Compound, Space group, System, Functional, Substitution energy E_sub [eV]
Ga9Cu2Sc3, No. 12, "substitutional Y impurity at the Sc site (Y(Sc)) (next to 2 Cu and 10 Ga), site fraction 1/6", r2SCAN, -0.32